Calculated properties

* LaPdPtIn (P-3m1): r²SCAN states at Fermi level with spin-orbit coupling 0.49 per eV per atom